Calculations on the (010) surface of ordered Ga0.5Al0.5N (No. 8) (7.9 Å thick layer) with HSE06@PBE yield a theoretical Eg^dir of 3.467 eV. With r²SCAN, we obtain for Au2BrI (P42cm) a theoretical Eg^dir of 1.842 eV. With HSE06, we obtain for the (11-20) surface of Al4GaAsSb4 (No. 160) (8.6 Å thick layer) a theoretical Eg^dir of 1.760 eV. Calculations on the (11-20) surface of HfCaO3 (No. 148) (8.3 Å thick layer) with PBEsol yield a theoretical Eg^dir of 3.891 eV.